AlTaV (space group No. 74) by LDA → density of states within about 0.2 eV of the Fermi energy 0.820 states/eV per atom
CsNaNb$_2$O$_6$ (space group No. 6) by PBEsol (remark: doubtful: it relaxed to a cell whose proportions differ from the given one's by over 8%) → static dielectric constant κ 32.8